First-principles data

- K2Hg2Bi (No. 71): r²SCAN+rVV10 DOS at EF 0.27 per eV per atom
- Y4IrSe2S (No. 74): r2SCAN DOS at EF 0.62 per eV per atom
- Na2ScPaSe4 (No. 10): r2SCAN DOS at EF 0.37 per eV per atom
- AgCrTaS4 (No. 74): r2SCAN DOS at EF 0.36 per eV per atom